vdW-DF3-opt1 gives CaMg₃Se₄ in #8 (-1.2% uniaxial strain parallel to [010]) an E_strain of 0.439 meV/atom and a uniaxial stress σ (positive in tension) of -0.417 GPa. SevenNet-l3i5 (machine-learned potential) predicts that Hf₂ZrCN₂ in #156 (+1.5% uniaxial strain parallel to [11-20]) has a lowest optical phonon frequency at Γ (imaginary shown as negative) of 84.43 1/cm. DFT-PBEsol predicts that AgTaW2Mo4 in P4/mmm (remark: without LO-TO splitting) has a highest-frequency Γ mode without LO–TO splitting of 241 1/cm. DFT (r2SCAN) gives CaZr₂Ir₂ in #139 (-3% (001) biaxial strain) a volume per atom of 21.7 Å³ per atom.